Simulation summary

Formula & Space group & Functional & Energy relative to the R3m order with 33% unlike pairs [meV/atom] \\
\hline
monoclinic BiSbSe$_3$ & P2$_1$/m & SevenNet-0+D3(BJ) (machine-learned potential) & -5.728 \\